{"formula": "hexagonal La₂O₃", "case": "Si_La, charge 0, spin 1/2, about Cs symmetry, nucleus: La with 7 O at 2.37 to 2.84 Å, 3.92 Å from the atom with the most spin", "xc": "r²SCAN on HSE06 geometries", "remark": "hardly checked against measurements for such a metal; this charge is never the stable one; probably depends on the cell's size; the orbital term is left out, and may be large; the isotropic part lacks core polarization", "¹³⁹La Fermi contact hyperfine coupling [MHz]": -8.89, "anisotropic ¹³⁹La hyperfine coupling constant b (A∥ = a + 2b) [MHz]": 2.92}